First-principles data

| Crystal | Space group | Functional | Remark | Top optical phonon [cm-1] |
|---|---|---|---|---|
| ScZrCoZn | P4mm | MACE-MPA-0 (machine-learned potential) | without LO-TO splitting | 177 |
| KScTe<sub>2</sub> | R-3m | HSE | without LO-TO splitting | 247 |
| VAu<sub>3</sub> | Pm-3m | PET-OMat-S (machine-learned potential) | without LO-TO splitting | 162 |
| CaSbO<sub>3</sub> | C2/m | r²SCAN | without LO-TO splitting | 639 |